Computed values

| crystal | case | functional | remark | result |
|---|---|---|---|---|
| amorphous Ga-Zn-O with Ga:Zn = 1:5 | Zn atom (bonded to 4 O; to 5 O without the defect; 3.11 Å from the defect) at interstitial H (charge +1; as a hydroxyl; nearest metals Zn at 2.3 Å, Zn at 2.3 Å, Zn at 2.4 Å, Zn at 2.6 Å and Zn at 2.9 Å) | HSE06 on r²SCAN geometries | such values missed their lab check; a learned potential made the glass; the sign means little, as η is near 1 | QCC C_Q for Zn-67 9.4 MHz |
| amorphous indium gallium zinc oxide with an atomic ratio of In:Ga:Zn = 4:1:1 | Zn atom (neighbours O at 1.98, 1.98, 2.03 and 2.05 Å; nearest metal Zn at 3.04 Å; 2.46 Å from the defect) at an O vacancy (charge +2; the missing O was bonded to 3 In and 2 Zn; nearest metals In at 2.3 Å, Zn at 2.5 Å, In at 2.5 Å, Zn at 2.5 Å and In at 2.6 Å) | LAK on r²SCAN geometries | such values missed their lab check; a learned potential made the glass; includes a lasting rearrangement of the glass | QCC C_Q for Zn-67 17.6 MHz; asymmetry η<sub>Q</sub> of the quadrupole coupling tensor 0.63 |
| amorphous In-Ga-Zn oxide (In:Ga:Zn = 1:2:1) | Zn atom (bonded to 5 O; to 4 O without the defect; 3.97 Å from the defect) at an O vacancy with one H 2.4 Å away (charge -1; as H on metal; the missing O was bonded to 3 Ga; the metals nearest to the vacant site are Ga at 1.4 Å, Zn at 2.0 Å, Ga at 2.3 Å, Zn at 3.0 Å and Ga at 3.2 Å) | HSE06 on r²SCAN geometries | such values missed their lab check; a learned potential made the glass; metals trap two of the electrons, and in HSE06 such forms are almost never as stable as charge +1; the sign means little, as η is near 1 | QCC C_Q for Zn-67 -33.1 MHz |
| amorphous In-Zn-O with In:Zn = 1:5 | Zn atom (bonded to 4 O at 1.93 to 2.00 Å), melt-quench model no. 5, without defects | HSE06 on r²SCAN geometries | such values missed their lab check; a learned potential made the glass | QCC C_Q for Zn-67 -17.0 MHz |
| amorphous In-Zn-O with In:Zn = 2:1 | Zn atom (bonded to 4 O; 2.79 Å from the defect) at interstitial H (charge -1; as H on metal; nearest metals In at 1.9 Å, In at 2.0 Å, Zn at 2.5 Å, Zn at 2.8 Å and In at 3.0 Å) | LAK on r²SCAN geometries | such values missed their lab check; a learned potential made the glass; usually not the lowest form at this charge | QCC C_Q for Zn-67 -21.7 MHz |
| amorphous In-Zn oxide (In:Zn = 1:2) | Zn atom (bonded to 4 O; to 3 O without the defect; 3.75 Å from the defect) at interstitial H (charge -1; as H on metal; nearest metals Zn at 1.6 Å, Zn at 1.7 Å, In at 2.8 Å, Zn at 2.8 Å and Zn at 3.3 Å) | HSE06 on r²SCAN geometries | such values missed their lab check; a learned potential made the glass; usually not the lowest form at this charge | QCC C_Q for Zn-67 -22.2 MHz |
| amorphous Ga-Zn-O with Ga:Zn = 5:1 | Zn atom (bonded to 3 O; to 4 O without the defect; 1.59 Å from the defect) at an O vacancy (charge 0; the missing O was bonded to 2 Ga and 1 Zn; nearest metals Zn at 1.6 Å, Ga at 1.7 Å, Ga at 1.7 Å, Ga at 3.2 Å and Ga at 3.7 Å) | LAK on r²SCAN geometries | such values missed their lab check; a learned potential made the glass | QCC C_Q for Zn-67 23.4 MHz |
| amorphous Ga-Zn-O with Ga:Zn = 1:1 | Zn atom (bonded to 5 O; 3.48 Å from the defect) at interstitial H (charge -1; as H on metal; nearest metals Zn at 1.6 Å, Ga at 1.8 Å, Zn at 2.4 Å, Ga at 3.0 Å and Zn at 3.1 Å) | HSE06 on r²SCAN geometries | such values missed their lab check; a learned potential made the glass; usually not the lowest form at this charge | QCC C_Q for Zn-67 -21.1 MHz |
| amorphous Ga-Zn-O with Ga:Zn = 1:2 | Zn atom (with a share of the trapped electrons; neighbours O at 2.00, 2.18 and 2.19 Å; nearest metal Ga at 2.52 Å; 1.5 Å from the defect) at an O vacancy (charge 0; the missing O was bonded to 2 Ga and 1 Zn; nearest metals Zn at 1.5 Å, Ga at 1.9 Å, Ga at 2.4 Å, Zn at 3.2 Å and Zn at 3.4 Å) | HSE06 on r²SCAN geometries | such values missed their lab check; a learned potential made the glass | QCC C_Q for Zn-67 -29.5 MHz; asymmetry η<sub>Q</sub> of the quadrupole coupling tensor 0.10 |
| amorphous indium gallium zinc oxide with an atomic ratio of In:Ga:Zn = 2:1:3 | Zn atom (bonded to 4 O at 1.95 to 2.04 Å), melt-quench model no. 4, without defects | HSE06 on r²SCAN geometries | such values missed their lab check; a learned potential made the glass | QCC C_Q for Zn-67 -13.6 MHz |
| amorphous In-Ga-Zn oxide (In:Ga:Zn = 1:3:2) | Zn atom (bonded to 4 O; 3.29 Å from the defect) at an O vacancy (charge +2; the missing O was bonded to 3 Ga and 1 Zn; nearest metals Ga at 2.1 Å, Ga at 2.3 Å, Ga at 2.3 Å, Zn at 2.4 Å and Ga at 3.0 Å) | HSE06 on r²SCAN geometries | such values missed their lab check; a learned potential made the glass | QCC C_Q for Zn-67 46.9 MHz |
| amorphous In-Ga-Zn oxide (In:Ga:Zn = 5:1:3) | Zn atom (bonded to 4 O; 2.87 Å from the defect) at an O vacancy (charge 0; the missing O was bonded to 2 In and 2 Zn; nearest metals Zn at 1.5 Å, In at 1.9 Å, In at 2.0 Å, Zn at 2.9 Å and Zn at 3.5 Å) | LAK on r²SCAN geometries | such values missed their lab check; a learned potential made the glass; the structure isn't a minimum in HSE06 | QCC C_Q for Zn-67 22.0 MHz |